Formula & Functional & Remark & Enthalpy change of the reaction at 298 K [kJ/mol] \\
\hline
ligand redistribution TaH$_{3}$I$_{2}$(g) + BH$_{3}$(g) → TaH$_{4}$I(g) + BH$_{2}$I(g) & PW6B95-D3(BJ)//ωB97X-D3(BJ) & not checked against measurements & 119.2 \\
ligand redistribution Al(C$_{2}$H$_{5}$)$_{2}$Cl(g) + Zn(C$_{2}$H$_{5}$)$_{2}$(g) → Al(C$_{2}$H$_{5}$)$_{3}$(g) + Zn(C$_{2}$H$_{5}$)Cl(g) & r²SCAN-D4//ωB97X-D3(BJ) & not checked against measurements & 14.7 \\